{"formula": "β-ZrF4(100) with one added ZrF4 unit", "case": "reaction Zr* + 4 F* + 4 H2O(g) → Zr(OH)4(g) + 4 HF(g) at the added Zr atom (originally bonded to 6 F), 1.54 nm² cell", "xc": "HSE06-D3(BJ)//r²SCAN+rVV10", "remark": "r2SCAN+rVV10 missed its lab check on which materials etch", "net reaction energy per atom removed [eV]": 3.86}
{"formula": "LaCl3(10-10)", "case": "reaction La* + 3 Cl* + H(Me2amd)(g) → La vacancy + LaCl2(Me2amd)(g) + HCl(g) (Me2amd = N,N'-dimethylacetamidinate) at a top La atom (originally bonded to 8 Cl), 1.96 nm² cell", "xc": "RPBE//r²SCAN+rVV10", "remark": "r2SCAN+rVV10 missed its lab check on which materials etch", "net reaction energy per atom removed [eV]": 2.50}
{"formula": "amorphous form of AlF3", "case": "reaction Al* + 3 F* + 2 CO(g) → Al vacancy + AlF3(CO)2(g) at a top Al atom (originally bonded to 5 F), surface area of 1.39 nm² per cell", "xc": "r²SCAN+rVV10", "remark": "not checked against measurements; one site of one small amorphous model", "net reaction energy per atom removed [eV]": 3.22}
{"formula": "SrF2 (bulk)", "sg": "Fm-3m", "case": "etch reaction SrF2(s) + 2 HBr(g) → SrBr2(g) + 2 HF(g)", "xc": "HSE06-D3(BJ)//r²SCAN+rVV10", "remark": "only r2SCAN+rVV10 has a lab check's verdict", "net reaction energy per atom removed [eV]": 3.62}